Computed values

rhombohedral Cd3HgZnS5 in R3m, #160 | GGA-PBEsol | Debye temperature ΘD from the average sound velocity: 218.9 K
monoclinic PdCoNiAuIn6 in Pm, #6 | PET-OMat-S (machine-learned potential) | Debye temperature ΘD from the average sound velocity: 234.7 K
tetragonal NaLiMnI4 in I-4, #82 | r²SCAN | Debye temperature ΘD from the average sound velocity: 80.88 K
cubic RuFeAl2 in Fm-3m, #225 | GGA-PBEsol | Debye temperature ΘD from the average sound velocity: 542.6 K
monoclinic InAlBAs3 in Pm, #6 | PET-OMat-S (machine-learned potential) | Debye temperature ΘD from the average sound velocity: 334.0 K
monoclinic La3PdZn in C2/m, #12 | GGA-PBEsol | Debye temperature ΘD from the average sound velocity: 155.7 K
monoclinic Au4Cu2Zn3 in C2/m, #12 | GGA-PBEsol | Debye temperature ΘD from the average sound velocity: 202.3 K
monoclinic IrNi3B2 in C2/m, #12 | GGA-PBEsol | Debye temperature ΘD from the average sound velocity: 345.8 K
PbCdSn2SeS3 in Cm | PET-MAD-S 1.6 (machine-learned potential) | Debye temperature ΘD from the average sound velocity: 209.8 K
tetragonal CrMnAl2 in P4mm, #99 | GGA-PBEsol | Debye temperature ΘD from the average sound velocity: 685.0 K
YCuS2 in P3m1 | GGA-PBEsol | Debye temperature ΘD from the average sound velocity: 352.5 K
orthorhombic RbNaMgCdBi2 in Pmm2, #25 | r²SCAN | Debye temperature ΘD from the average sound velocity: 135.7 K
monoclinic Ba2CaLaTe4 in P2/m, #10 | GGA-PBEsol | Debye temperature ΘD from the average sound velocity: 199.0 K
CaInO2Cl in C2/m | GGA-PBEsol | Debye temperature ΘD from the average sound velocity: 281.6 K
monoclinic CsThS2F in P21/m, #11 | GGA-PBEsol | Debye temperature ΘD from the average sound velocity: 156.1 K
Cs2MgBrCl3 in Immm | HSE | Debye temperature ΘD from the average sound velocity: 161.5 K
InAl2PSb2 in Imm2 | r²SCAN | Debye temperature ΘD from the average sound velocity: 301.1 K
CaMg5Cu2 in Immm | GGA-PBEsol | Debye temperature ΘD from the average sound velocity: 318.8 K
HgBiAs in P3m1 | GGA-PBEsol | Debye temperature ΘD from the average sound velocity: 141.4 K
monoclinic Ba4Cu2Au in C2/m, #12 | r²SCAN | Debye temperature ΘD from the average sound velocity: 130.1 K
orthorhombic Pd2CuAl in Pmmm, #47 | GGA-PBEsol (remark: doubtful: it relaxed to a cell whose proportions differ from the given one's by over 8%) | Debye temperature ΘD from the average sound velocity: 334.0 K
Cs2SrZn2Se4 in C2/m | GGA-PBEsol | Debye temperature ΘD from the average sound velocity: 190.7 K
orthorhombic MgAgO2 in Cmmm, #65 | GGA-PBEsol | Debye temperature ΘD from the average sound velocity: 428.0 K
monoclinic SnSi2Ge3 in C2/m, #12 | SevenNet-0 (machine-learned potential) | Debye temperature ΘD from the average sound velocity: 224.2 K